Computed values

formula  space group  case  method  Ru-Si bond length (most elongated bond of this type) under a tensile strain of 0% [Å]  Ru-Si bond length (most elongated bond of this type) under a tensile strain of 1% [Å]  Ru-Si bond length (most elongated bond of this type) under a tensile strain of 2.5% [Å]  Ru-Si bond length (most elongated bond of this type) under a tensile strain of 5% [Å]
RuSi  Pm-3m  in tension along [221], other stresses relaxed  r2SCAN meta-GGA  2.523  2.547  2.583  2.646